Calculated properties

Compound; Symmetry; Case; Functional; Remark; Result; experimental value
AgAu; I4₁/amd; I41/amd starting geometry; r2SCAN; -; elastic Debye temperature θD 183.4 K; -
Sc₆Mg₂O; Fm3̄m; -; MACE-MPA-0 (machine-learned potential); -; B0 71 GPa; -
Au₂Cr; Pnma; -; HSE06; not the ground state; atomic volume 17.4 Å^3/atom; -
TbKCs₂Cl₆; Fm3̄m; -; HSE06; -; largest local magnetic moment (spin contribution) 5.886 μ_B; -
MnPd; P4/mmm; -0.75% uniaxial strain along [001]; LDA; -; "DOS within ~0.4 eV of EF 0.560 states/eV per atom; largest local magnetic moment (spin contribution) 3.690 μ_B"; unstrained MnPd (CuAuI type, P4/mmm): ordered moment = 4.4 μB (for Mn, 298 K, neutron diffraction)
MnCr₂ZrO₈; Cm; -; PBEsol; -; largest local magnetic moment (spin contribution) 2.459 μ_B; -
NbSeSH; R3m; -3% strain applied along the [112̄0] axis; HSE06+D3; -; calculated energy gap 2.14 eV; -
Au₃Cu₅Co₂Fe₂; Cm; (001) in-plane biaxial strain of -1.5%; MACE-MPA-0 (machine-learned potential); -; "strain energy 2.987 meV per atom; average of the two in-plane principal stresses (tension taken as positive) -2.465 GPa"; -